First-principles data

Ca8In2O11 (P-1), element: O by r2SCAN, initial state alone -> mean O 1s core-electron binding energy (CEBE) neglecting final-state effects 525.91 eV, maximum O 1s BE difference between sites (initial-state estimate) 0.66 eV